Calculated properties

With one-shot HSE06 on r²SCAN+rVV10 orbitals and geometries, we obtain for an unsupported ultrathin film of rutile-phase TiO<sub>2</sub> (P42/mnm) consisting of 8 cation planes parallel to (110) (bare) (remark: not checked against measurements; these methods wrongly put other TiO2 phases below rutile) an energy relative to the bulk rutile (P42/mnm) phase of 75.7 meV per cation.